B3LYP gives Pb3S2Se (#164) a calculated band gap of 1.34 eV.